When W2MoSi2 [P4/mbm] is calculated with r2SCAN, the formation energy is -0.06 eV per atom.
When IrRu₆ [R3̄m, No. 166] is calculated with SevenNet-l3i5 (machine-learned potential), the formation energy is 0.07 eV per atom.
We ran rMS-RPBEl on BaSrLaTaO6 [Cm] (remark: doubtful: it includes the strain energy of another functional's geometry) and found that its formation energy is -2.95 eV per atom.
When ordered CeCoSi₀.₅Ge₀.₅H [P4mm, No. 99] is calculated with PBEsol, the formation energy is -0.69 eV per atom.
We ran MACE-MPA-0 (machine-learned potential) on HfZrN2 [P-6m2] and found that its formation energy is -1.75 eV per atom.
We ran r2SCAN on AgMnAuAsTe₄ [I4̄, No. 82] and found that its formation energy is -0.11 eV per atom.
When Mg2Al [Cmcm] is calculated with SevenNet-l3i5 (machine-learned potential), the formation energy is 0.02 eV per atom.
When Co₅Cu₂Al₇ [P4/mmm, No. 123] is calculated with MACE-MPA-0 (machine-learned potential), the formation energy is -0.50 eV per atom.
When Sn₆PdSe₂ [P6̄2m, No. 189] is calculated with N12, the formation energy is -0.21 eV per atom.
We ran r2SCAN on Hf₂TiMoN₂ [Amm2, No. 38] and found that its formation energy is -1.15 eV per atom.
When Fe₂AuPdNi₄ [P4/mmm, No. 123] is calculated with HSE06 (remark: doubtful: it includes the strain energy of another functional's geometry), the formation energy is -0.17 eV per atom.
When C₁₄H₁₀Bi₄ [P1̄, No. 2] is calculated with rVV10, the formation energy is 0.15 eV per atom.